| formula | system | functional | remark | result |
|---|---|---|---|---|
| hydrogenated amorphous silicon carbonitride (SiCN:H) with 21% H (modelled as Si46N32C26H28) | reaction Si-C + NH3 → Si-NH2 + H-C of one molecule with one Si-C bond, at one 1.91 Å bond picked as typical, with the attacked Si bonded to 2 N and 2 C, and the leaving C to 4 Si at angles of 98°, 118° and 137° to the bond | r²SCAN on r²SCAN+rVV10 geometries | the same calculation in r2SCAN+rVV10 missed its lab check on reaction energies; the glass is a bond-switching model; other bonds change too; this glass's gap and easiest reactions may be those of defects | reaction energy (from the free gas and the empty glass, negative if favourable) 1.11 eV |
| clean Ru(0001) surface | reaction Hf(NMe2)4 → Hf(NMe2)3* + NMe2* (Hf(NMe2)4 = tetrakis(dimethylamido)hafnium) at a full inhibitor layer of aniline (bound by aniline → C6H6N* + ½ H2; 1.9 per nm²), 1.57 nm² surface unit cell | optB88-vdW//r²SCAN+rVV10 | not checked against measurements | reaction energy (from the separated reactants to the adsorbed products) -1.24 eV |
| clean Cu(111) surface | reaction HfCp(NMe2)3 → C11H22HfN3* + H* (by C-H scission; HfCp(NMe2)3 = (cyclopentadienyl)tris(dimethylamido)hafnium) at a full inhibitor layer of methanethiol (bound by MeSH → CH3S* + ½ H2; 6.1 per nm²), less one molecule per cell,, 1.48 nm² surface unit cell | rev-vdW-DF2//r²SCAN+rVV10 | not checked against measurements; a product has no bond to the surface, and might desorb; the inhibitors move aside, over an unknown barrier | reaction energy (from the separated reactants to the adsorbed products) 0.14 eV |
| HfO2 (amorphous) | reaction Hf-O + H2 → Hf-H + H-O of one molecule with one Hf-O bond, single reaction site picked for a low TS: breaking bond 1.92 Å, first shell of attacked Hf 7 O, first shell of leaving O 2 Hf, angle at leaving atom 113° | PBE0-D3(BJ) on r²SCAN+rVV10 geometries | the same calculation in r2SCAN+rVV10 missed its lab check on reaction energies; a learned potential made the glass; other bonds change too; the search is unsure in glasses with a metal; the attacked bond doesn't fully break | reaction energy (from the free gas and the empty glass, negative if favourable) 0.11 eV |